HSE06@PBE gives SnGeSe2 [No. 26] (+1.5% equibiaxial strain in (001), other strain components zero) a theoretical smallest direct gap of 1.212 eV.
Experiment gives ZrO2 (tetragonal, P42/nmc) a smallest direct gap of 5.87 eV (film, nanostructure, 5 nm layers in Al2O3 nanolaminate, Al2O3 absorption subtracted, optical transmission and reflection). DFT-PBE predicts that ZrO2 [P42/nmc] has a theoretical smallest direct gap of 4.135 eV.